According to DFT-r2SCAN, Sr₇Au₅ (space group C2/m, no. 12) has a mean Bader basin volume V_Bader of Sr of 24.1 Å^3 and a mean Bader basin volume V_Bader of Au of 50.3 Å^3. According to DFT-r2SCAN, Sr4Al6PoO12 (space group I-43m) has a valence-band separation Ev1 − Ev2 of 0.00 eV. According to DFT-r2SCAN, LaScZn₁₇ (space group R3m, no. 160) has an occupation n_3d per Zn atom of 10 and a centre of gravity of the occupied Zn 3d states with respect to the Fermi energy of -7.75 eV. At the r²SCAN+rVV10 shifted to the HSE06 gap level, CsGd₂Ag₃Se₅ (space group Cmcm, no. 63) shows a n(0) of 2.64, an optical dielectric constant of 6.96, a real part of the complex refractive index at 589 nm of 2.96, a double refraction at long wavelengths of 0.102, a Δn at 589 nm of 0.146 and a direct-transition absorption onset at α = 1 × 10⁴ cm⁻¹ of 2.31 eV. According to r²SCAN+rVV10, BaSrVS4 (space group P21/m) has a 44 component of the elastic stiffness tensor in Voigt notation of 19.4 GPa, a 55 component of the elastic stiffness tensor in Voigt notation of 27.2 GPa, a 66 component of the elastic stiffness tensor in Voigt notation of 8.7 GPa, a 15 component of the elastic stiffness tensor in Voigt notation of -18.9 GPa, a 25 component of the elastic stiffness tensor in Voigt notation of -1.6 GPa and a 35 component of the elastic stiffness tensor in Voigt notation of 6.9 GPa. According to DFT-r2SCAN, Ti₂Mn₃Fe (space group R-3m, no. 166) has a shear modulus of 88.4 GPa, an E of 220 GPa, a Poisson's ratio σ of 0.25, a density of 6.61 g/cm3, a bulk modulus of elasticity of 144 GPa and a universal elastic anisotropy (AU) of 0.12. At the r²SCAN + SOC level, Rb(NH₃)₂Br (space group C2/c, no. 15) shows an electronic band gap at the r2SCAN+SOC level of 4.64 eV. According to r²SCAN shifted to the HSE06 gap, LiSr₂AtO₆ (space group C2/m, no. 12) has a n(0) of 1.97, an optical dielectric constant of 3.87, a real part of the complex refractive index at 589 nm of 2.03, a double refraction at long wavelengths of 0.018, a Δn at 589 nm of 0.022 and an Abbe number (νd) of 17. At the r²SCAN+U level, Pb2MnReO6 (space group C2/m) shows an occupation n_6s per Pb atom of 1.9, a centre of gravity of the occupied Pb 6s states with respect to the Fermi energy of -7.71 eV, an occupation n_6p per Pb atom of 0.9, a centre of gravity of the occupied Pb 6p states with respect to the Fermi energy of -5.32 eV, an occupation n_3d per Mn atom of 5.2 and a centre of gravity of the occupied Mn 3d states with respect to the Fermi energy of -3.47 eV. According to DFT-r2SCAN, V₄CuAlC₂ (space group P-6m2, no. 187) has an occupation n_3d per V atom of 3.9, a centre of gravity of the occupied V 3d states with respect to the Fermi energy of -2.61 eV, an occupation n_3d per Cu atom of 9.7, a centre of gravity of the occupied Cu 3d states with respect to the Fermi energy of -3.11 eV, an occupation n_3p per Al atom of 2.3 and a centre of gravity of the occupied Al 3p states with respect to the Fermi energy of -3.52 eV. At the DFT-r2SCAN level, Sc₂Hf₄Sn₃N₃ (space group C2/c, no. 15) shows an atomic volume of 16.7 Å³ per atom. According to r²SCAN+U, clinopyroxene CaMnGe₂O₆ has an average Bader charge of Ca of 1.64 e, an average Bader charge of Mn of 1.58 e, an average Bader charge of Ge of 2.44 e and an average Bader charge of O of -1.35 e. According to DFT-r2SCAN, RhTi3Te6 (space group R-3) has an occupation n_5p per Te atom of 4.3 and a centre of gravity of the occupied Te 5p states with respect to the Fermi energy of -3.46 eV. According to DFT-r2SCAN, Rb3AgPb2F9 (space group P-3m1) has an atomic volume of 20.0 Å³ per atom. At the r²SCAN+rVV10 level, Ba₂GePo₂S₂ (space group P2₁/m, no. 11) shows an atomic volume of 32.7 Å³ per atom. According to r²SCAN+rVV10, CaZr₄Se₈ (space group R-3m, no. 166) has an incompressibility of 43 GPa. At the DFT-r2SCAN level, CrZrSe3 (space group R-3) (remark: metallic, and in good metals electrons carry most of the heat) shows a bulk modulus divided by modulus of rigidity of 1.88, a speed of longitudinal sound waves of 4.69 km s⁻¹, a shear wave velocity of 2.62 km s⁻¹, an average acoustic velocity of 2.91 km s⁻¹, a Debye temperature θD of 307 K and a lower limit of lattice thermal conductivity of 0.69 W/mK. At the DFT-r2SCAN level, CaZn₂Al₆ (space group P4/mmm, no. 123) shows a minimum Zn–Zn interatomic distance of 2.47 angstrom, a shortest Zn–Al bond length of 2.60 angstrom, a minimum Al–Al interatomic distance of 2.84 angstrom and a shortest Ca–Zn bond length of 3.10 angstrom. At the DFT-r2SCAN level, MgTa2N4 (space group Cmcm) shows an electron effective mass along [100] of 0.35 m_0, an electron effective mass along c of 1.4 m_0 and a b-axis electron effective mass of 1.6 m_0. At the r²SCAN+rVV10 level, CaScSb (space group I4/mmm, no. 139) shows a Fermi-level density of states of 0.49 per eV per atom. At the r²SCAN+rVV10 level, SrLa₃Se₄ (space group Cmmm, no. 65) shows an interband part of Im ε(ω) at a photon energy of 3 eV of 0.93 and an interband part of Im ε(ω) at a photon energy of 5 eV of 7.5. At the DFT-r2SCAN level, La₆MgIn₅ (space group Cmmm, no. 65) shows an incompressibility of 48 GPa. At the DFT-r2SCAN level, RuP (space group Pnma) shows an occupation n_4d per Ru atom of 7.4, a centre of gravity of the occupied Ru 4d states with respect to the Fermi energy of -3.14 eV, an occupation n_3p per P atom of 3.3 and a centre of gravity of the occupied P 3p states with respect to the Fermi energy of -5.17 eV. According to DFT-r2SCAN, Ba3OsO6 (space group P-1) has a shortest Os–O bond length of 1.91 angstrom and a shortest Ba–O bond length of 2.55 angstrom.